First-principles data

Compound	Symmetry	Method	Density [g/cm³]	Energy above competing phases [meV/atom]	Cohesive energy [eV/atom]
cesium bismuth molybdate (CsBiMo2O8)	P2/c	r²SCAN	5.43	-17	5.14